Computed values

crystal; system; functional; remark; frozen-atom removal energy (to take neutral SiCl far away with every atom frozen) [eV]
Si(100)-(2×1):H surface (one H per dimer atom) after substitution of Cl for H at 6.8 sites/nm²; recoil ejection of SiCl from the surface, SiCl recoiling as a unit along the outward normal, bound to the surface by 3 Si–Si bonds, its Si initially 1.94 Å below the uppermost atom, 1.18 nm² supercell at 0 K; r2SCAN meta-GGA; this method missed its lab check on differences between elements' cohesive energies; 6.24